According to RPBE//r2SCAN+rVV10, the etch step *Hf + *OH + HF(g) + H2O(g) → *Hf-F + H2O(g) + H2O(g) (HF turning OH into H2O, with H2O as the proton's relay) on (1̄11) surface of hydroxylated monoclinic HfO₂, 2.3 bridging and 2.3 terminal OH/nm² (cell area 1.31 nm²) (remark: not checked against measurements; a better way to the gas may need less; no saddle was found; the barrier from the intact adsorbed state is unknown) has a highest overall barrier between any state and a later state, with the desorption step counted of 1.08 eV.
According to scalar-relativistic r2SCAN, a pair of neutral S and Hf atoms in vacuum (lowest electronic state found, unrestricted calculation) (remark: spin-contaminated, so the true ground state's may differ) has a net number of unpaired electrons at 2 Å of 0.00.